First-principles data

## interstitial H near the interface of amorphous La2O3 on amorphous SiO2, 3.1 Å into the amorphous La2O3 from interface 1, bonded to 1 La + 1 O at charge +1, bonded to 3 La at charge -1
HISS results
remark: one site in one model; the same calculation in HSE06 missed its lab check
defect level (+1/-1) above EV of a-La2O3: 3.85 eV